First-principles data

RaO2 (space group I4/mmm) by r2SCAN meta-GGA -> calculated E_gap 2.99 eV
HfGeSi (space group Cmcm) by r2SCAN meta-GGA -> modulus of rigidity 86 GPa, Young's modulus of elasticity 210 GPa
SrOsSi2 (space group Cmcm) by r2SCAN meta-GGA -> mean atomic volume 20.4 Å^3/atom
Hg9Zn11Se16S4 (space group I-4) by r²SCAN+rVV10 -> theoretical density 6.67 g/cc, formation energy with respect to competing phases 35 meV atom⁻¹, cohesive energy per atom 2.58 eV per atom